Computed values

DFT (r2SCAN) predicts that a Ga atom (bonded to 5 O; 3.25 Å from the defect) at interstitial H (charge -1; as a hydroxyl; nearest metals In at 2.6 Å, In at 2.7 Å, In at 2.8 Å, In at 2.9 Å and In at 3.1 Å) in amorphous indium gallium oxide with an atomic In:Ga ratio of 3:1 (remark: such values missed their lab check; a learned potential made the glass; it may ionize in a larger cell; metals trap two of the electrons, and in HSE06 such forms are almost never as stable as charge +1) has a quadrupole coupling C_Q of ⁷¹Ga of 6.7 MHz and a field-gradient asymmetry η of 0.34.

DFT (r2SCAN) gives the Σ53 (6-41)[11-2] symmetric tilt grain boundary in bcc Ta (remark: this method missed its lab check; may depend on the cell's size) a grain boundary energy of 1.459 J/m² and an excess volume per area of 0.20 Å.

transition-state theory on PBEsol gives a single Rh adatom at an Ti-substituted B-type step of Rh(111), with every second edge atom replaced by Ti (remark: the same calculation in r2SCAN+rVV10 missed its lab check on barriers; the adatom is metastable, as it's lower once it enters or rearranges the surface; the added element's arrangement is assumed) a rate per path of hopping on the terrace (25 °C) of 8.7e+08 s⁻¹, a rate per path of hopping on the terrace (100 °C) of 4.2e+09 s⁻¹, a rate per path of hopping on the terrace (250 °C) of 2.5e+10 s⁻¹ and a rate per path of hopping on the terrace (400 °C) of 6.9e+10 s⁻¹.

DFT (r2SCAN) predicts that a Ga atom (bonded to 4 O; 3.83 Å from the defect) at interstitial H (charge +1; as a hydroxyl; nearest metals Ga at 2.4 Å, Ga at 2.6 Å, Zn at 2.7 Å, Zn at 2.9 Å and In at 3.2 Å) in a-InGaZnO₄ at a low density of 4.75 g/cm³ (remark: such values missed their lab check; a learned potential made the glass) has a quadrupole coupling C_Q of ⁷¹Ga of 23.6 MHz and a field-gradient asymmetry η of 0.84.

r2SCAN on HSE06 geometries gives the Vac(Si)–Vac(C) center in 4H-silicon carbide (4H polytype, charge -1, spin 1/2, on the quasi-cubic site of C and the quasi-cubic site of Si, about Cs symmetry, nucleus: Si with 4 C at 1.82 to 1.90 Å, 1.82 Å from the atom with the most spin, mean of 2 alike) (remark: the isotropic part lacks core polarization) an isotropic ²⁹Si hyperfine coupling a of 29.8 MHz and an axial ²⁹Si hyperfine coupling b (A∥ = a + 2b) of 0.68 MHz.

binary-encounter-Bethe (BEB) theory on Hartree-Fock orbitals with an ωB97M-V threshold predicts that gaseous ReBr2 (name: rhenium dibromide) (remark: not checked against measurements; Hartree-Fock's electronic state may differ from DFT's) has a total electron-impact ionization cross section at 10 eV of 0.137 Å², a total electron-impact ionization cross section at 12 eV of 0.684 Å², a total electron-impact ionization cross section at 15 eV of 2.85 Å², a total electron-impact ionization cross section at 20 eV of 6.28 Å², a total electron-impact ionization cross section at 30 eV of 10.1 Å² and a total electron-impact ionization cross section at 50 eV of 12.7 Å².

PBEsol on r2SCAN+rVV10 geometries gives rutile TiO₂ with 1 Ti replaced by Sn in a supercell of 8 formula units ((110) film at +2% biaxial strain, space group Cm, the ideal rutile cell's axes a ≤ b) (remark: not checked against measurements) a mean Born effective charge of O along a of -2.80 e, a mean Born effective charge of O along b of -2.80 e and a mean Born effective charge of O along c of -3.42 e.

DFT (r2SCAN) gives an O atom (bonded to 3 In and 1 Zn; 3.07 Å from the defect) at interstitial H (charge -1; as a hydroxyl; nearest metals In at 2.6 Å, Ga at 2.7 Å, In at 2.7 Å, In at 3.1 Å and Zn at 3.2 Å) in a-InGaZnO (In:Ga:Zn = 10:1:1) (remark: such values missed their lab check; a learned potential made the glass; metals trap two of the electrons, and in HSE06 such forms are almost never as stable as charge +1; includes a lasting rearrangement of the glass) a quadrupole coupling C_Q of ¹⁷O of -1.61 MHz and a field-gradient asymmetry η of 0.66.

transition-state theory on ωB97M-V//r2SCAN+rVV10 gives Mo(CO)6 adsorbed on a full inhibitor layer of HCOOH (bound by HCOOH + NH2* → CHO2* + NH3; 4.3 per nm²) on amorphous Si₃N₄, surface groups: 4.3 NH₂/nm² + 4.3 NH/nm² (1.16 nm² cell) (remark: not checked against measurements; one patch of a glass that a learned potential made; the slab has a lower form; with estimated vibrations) a Arrhenius activation energy of molecular desorption (250 °C) of 0.50 eV, a log10 of the rate constant of molecular desorption in s⁻¹ (150 °C) of 10.4, a log10 of the rate constant of molecular desorption in s⁻¹ (250 °C) of 11.6 and a log10 of the rate constant of molecular desorption in s⁻¹ (350 °C) of 12.3.

ωB97M-V//r2SCAN+rVV10 gives the etch step (*O)3Si(OH) + HI(g) → (*O)3SiI + H2O(g) (HI replacing OH) on amorphous SiO₂ surface bearing 4.1 OH per square nanometre (at a site where one Si atom starts bonded to O at 1.59, O at 1.61, O at 1.64, O at 1.65 Å, 1.45 nm² cell) (remark: r2SCAN+rVV10 missed its lab check on barriers; a lower path may exist; one patch of a glass that a learned potential made; one site of one small amorphous model; the surface is metastable, as it has a lower form) an activation barrier (from the adsorbed state) of 1.50 eV, a transition-state energy (relative to the separated reactants) of 1.22 eV and a reverse barrier (from the adsorbed products) of 1.11 eV.

LAK gives Mg2Ni3Si [R-3m] (remark: not checked against measurements) a ballistic conductance per area (across the (0001) plane) of 0.686 ×10¹⁵ S/m², a ballistic conductance per area (across the (10-10) plane) of 0.347 ×10¹⁵ S/m², a ballistic conductance per area (across the (11-20) plane) of 0.339 ×10¹⁵ S/m², a ballistic conductance per area (across the (10-11) plane) of 0.365 ×10¹⁵ S/m² and a ballistic conductance per area (mean over all planes) of 0.468 ×10¹⁵ S/m².

hybrid DFT (HSE06) gives interstitial Ti inside the layer in free-standing monolayer 2H-MoSe2 (remark: the same atoms are lower as another defect; not checked against measurements) a binding energy of the free neutral atom to the sheet (positive if bound) of 1.83 eV.

r2SCAN-D4/SMD//B3LYP-D4 with no outer waters predicts that the aqueous half-reaction [MoO(OH)2(H2O)3]⁺ + H⁺ + e⁻ ⇌ [Mo(OH)3(H2O)3]⁺ (remark: the same calculation in ωB97M-V/SMD missed its lab check; the method's mean absolute error on like measurements is 0.26 V) has a standard reduction potential vs SHE of -0.44 V.

a collision-limit estimate on CCSD(T)//PBE0-D3(BJ) gives the gas-phase reaction ZnCl2(PMe3) → ZnCl2 + PMe3 (remark: not checked against measurements) a log10 of an upper bound on the high-pressure rate constant in s⁻¹ (200 °C) of 5.5, a log10 of an upper bound on the high-pressure rate constant in s⁻¹ (300 °C) of 7.4 and a log10 of an upper bound on the high-pressure rate constant in s⁻¹ (400 °C) of 8.8.

r2SCAN+rVV10 with HSE06 band edges predicts that the Hf(Cd) defect in hexagonal cadmium sulfide (with the pure elements as reservoirs) (remark: not checked against measurements) has a formation energy with Fermi level in mid gap of -2.02 eV and a most stable charge with Fermi level in mid gap of 2 e.

LAK on r2SCAN geometries gives a Zn atom (bonded to 5 O; 3.98 Å from the defect) at an O vacancy (charge 0; the missing O was bonded to 2 In, 1 Ga and 1 Zn; nearest metals Zn at 1.5 Å, In at 1.9 Å, Ga at 2.5 Å, In at 2.6 Å and Zn at 3.1 Å) in a-InGaZnO (In:Ga:Zn = 2:1:2) (remark: such values missed their lab check; a learned potential made the glass) a quadrupole coupling C_Q of ⁶⁷Zn of 14.8 MHz.

ωB97M-V//ωB97X-D3(BJ) predicts that gaseous WCl4(NHMe) (name: tetrachloro(methylamido)tungsten) (remark: not checked against measurements) has an adiabatic ionization energy of 8.35 eV.

ωB97M-V/SMD//B3LYP-D4 predicts that the aqueous cleavage of the Si-O bond of Si(OSiH3)F2-OSiH3 (a cluster model of SiO2) by water (helped by ethylenediamine) (3 further explicit waters, etchant at 1 mol/L, an alternative to the lowest path found, associative path) (remark: this method missed its lab check) has a Gibbs energy barrier at 25 °C (largest rise from the reactants or any minimum reached first) of 51.3 kJ/mol.

r2SCAN+rVV10 predicts that one Ar atom in Al₃O₃N (amorphous) (at one cell's bottleneck, in a ring of 6 Al, 2 N and 4 O atoms, centred 0.66 Å from the nearest atom of the undisturbed glass, closest contact Ar to Al 2.27 Å) (remark: a learned potential made the glass; bonds of the glass change) has a length of the hop over the barrier of 4.7 Å, a largest net move of an atom of the glass in the hop over the barrier of 0.5 Å, a barrier of that single hop from its shallower side (at coarser settings) of 2.49 eV and a barrier of that single hop from its deeper side (at coarser settings) of 3.39 eV.

DFT-PBEsol predicts that the β-Ga₂O₃ twin boundary with twin plane (1̄11) (remark: not checked against measurements; the cut leaves faces that lie above the crystal's plain ones) has a work of separation of 1.84 J/m².

DFT-PBEsol gives wurtzite Ga₀.₇₅Sc₀.₂₅N with charge-compensating vacancies on 2.08% of cation sites and 2.08% of N sites (stress-free, one quasi-random Ga35Sc12N47 cell) (remark: the same calculation in r2SCAN+rVV10 missed its lab check) an optical permittivity perpendicular to c of 6.20 and an optical permittivity along c of 6.38.

ωB97X-D3(BJ) gives gaseous SnH2(OH2)⁻ (doublet, in loosely held pieces, anion of: aquadihydridotin) a Hirshfeld charge on the Sn atom of -0.49 e and a Hirshfeld spin population on the Sn atom of 0.94.

HISS gives the Ru(Al) defect in sapphire (alumina) (net spin 2 μB at charge -3 and 1 μB at charge -4, in a metastable form at charge -3) (remark: one charge is never the lowest (negative U); a lower electronic state was found; an unsure charge correction; one vibration describes it poorly; such barriers missed their lab check, and real ones can be far lower) a classical capture barrier from the configuration-coordinate curves (electron capture at charge -3) of 1.56 eV and a Marcus capture barrier (electron capture at charge -3) of 0.44 eV.

PW6B95-D3(BJ)//ωB97X-D3(BJ) predicts that the gas-phase abstraction SiH3Cl + H → SiH3 + HCl (remark: the same calculation in ωB97M-V missed its lab check on activation energies; a lower saddle may exist) has an activation enthalpy at 298 K (from separated reactants, doublet path) of 67.2 kJ/mol.